[DFT-r2SCAN] Lu2 S2 Te1 in P-3m1, trigonal: ΔH_f = -2.01 eV atom⁻¹